Relaxed structures from a DFT study of the ligand transfer F* + B(OCH3)3 → OCH3* + BF(OCH3)2, which hands OCH3 to a top Hf atom (originally bonded to 5 F and 3 O) on fluorinated monoclinic HfO2(-111), with 18.3 F per nm²

They can include metastable forms and reference structures, such as a clean host or a free molecule. Learned potentials proposed many of the starting structures, and made any amorphous part.

A slab (CF47H3Hf36O49), relaxed in r2SCAN+rVV10 with the first 48 atoms held:
136
Lattice="11.8704 0 0 -4.9449 11.0328 0 0 0 27.5" pbc="T T F"
F 9.338 1.95 6.002
F 3.736 5.632 6
F -1.868 9.308 6
F 6.496 1.331 6.55
F 0.893 5.012 6.549
F 7.156 8.689 6.55
F 2.478 2.904 6.79
F 8.741 6.584 6.793
F 3.136 10.257 6.793
F -0.059 2.375 6.91
F 6.208 6.051 6.912
F 0.603 9.726 6.913
F 7.902 3.656 7.112
F 2.297 7.333 7.113
F -3.308 11.009 7.113
F 10.588 0.273 7.436
F 4.982 3.952 7.436
F -0.624 7.63 7.437
O 4.238 0.622 7.831
Hf 9.644 2.478 7.787
O -1.368 4.301 7.831
Hf 4.039 6.155 7.787
O 4.898 7.978 7.832
Hf -1.566 9.832 7.786
Hf 6.326 0.195 8.047
Hf 0.721 3.875 8.045
Hf 6.986 7.552 8.046
Hf 3.796 2.488 8.232
Hf -1.809 6.166 8.234
Hf 4.457 9.844 8.233
F 8.348 0.873 8.5
F 2.743 4.551 8.499
F -2.862 8.229 8.502
Hf 0.484 0.349 8.714
Hf 6.749 4.027 8.713
Hf 1.143 7.705 8.713
F 1.806 2.053 8.871
O 5.873 2.157 8.941
F 8.072 5.729 8.873
O 0.267 5.835 8.941
F 2.467 9.407 8.875
O 6.533 9.512 8.942
O -0.677 2.062 9.205
O 5.588 5.74 9.205
O -0.017 9.419 9.206
O 8.494 3.226 9.455
O 2.889 6.904 9.455
O -2.716 10.583 9.456
O 3.811 2.914 10.169
O -1.794 6.586 10.169
O 4.469 10.271 10.175
O 6.603 0.206 10.488
O 0.998 3.873 10.476
O 7.26 7.562 10.484
O 0.211 0.249 10.818
O 6.475 3.93 10.817
O 0.871 7.606 10.815
Hf 5.507 1.974 11.087
Hf -0.094 5.644 11.082
Hf 6.146 9.336 11.105
O 4.207 0.422 11.266
Hf -0.292 2.306 11.303
O -1.386 4.093 11.269
Hf 5.974 5.993 11.308
O 4.865 7.775 11.26
Hf 0.367 9.668 11.298
O 9.629 1.687 11.533
Hf 8.532 3.477 11.517
Hf 2.926 7.146 11.512
O -1.586 9.038 11.54
Hf -2.679 10.836 11.506
O 4.031 5.358 11.556
Hf 8.353 0.131 11.731
Hf 2.734 3.796 11.717
Hf -2.867 7.471 11.7
O 1.757 1.849 11.995
O 8.021 5.53 11.993
O 2.421 9.206 11.986
O 7.242 1.912 12.347
O 1.639 5.574 12.331
O -3.972 9.257 12.348
O 4.42 2.853 12.629
O -1.163 6.531 12.623
O 5.098 10.226 12.658
O 0.395 9.921 13.347
O -0.277 2.508 13.374
O 6.038 6.31 13.361
O 2.621 0.008 13.613
O 8.928 3.743 13.586
O 3.301 7.396 13.602
O -3.21 7.288 13.846
O 2.359 3.618 13.868
F 6.396 3.771 13.905
F 0.833 7.413 13.921
O 3.006 10.986 13.866
F 0.149 0.003 14.088
Hf 1.453 1.747 14.132
Hf 7.758 5.425 14.114
Hf 2.145 9.117 14.078
F 5.474 1.229 14.309
F -0.095 4.894 14.32
F 6.163 8.675 14.442
Hf 4.412 3.303 14.558
Hf -1.141 6.954 14.555
Hf -3.603 9.254 14.619
Hf 5.045 10.689 14.642
Hf 7.488 1.948 14.733
Hf 1.943 5.604 14.728
O 4.023 5.187 14.923
O -1.558 8.828 14.944
O 9.533 1.548 14.974
Hf 4.868 7.022 15.046
Hf -0.742 10.67 15.043
Hf -1.399 3.317 15.063
F 3.252 1.809 15.371
F -2.341 5.527 15.381
F 3.872 9.168 15.368
F 6.604 5.851 15.703
F 1.001 9.512 15.69
O 0.346 2.223 15.766
F 8.175 3.527 15.831
F 2.698 7.084 15.898
F -2.921 10.723 15.89
F 5.716 2.895 16.005
F 0.175 6.55 16.005
F 7.316 0.818 16.243
F 7.968 8.251 16.201
F 1.819 4.501 16.27
F 6.041 10.472 16.277
F 4.466 0.127 16.847
F -1.294 3.829 16.887
F 5.118 7.477 16.857
C 0.653 2.004 17.178
H 1.634 1.545 17.258
H -0.098 1.33 17.583
H 0.633 2.961 17.683
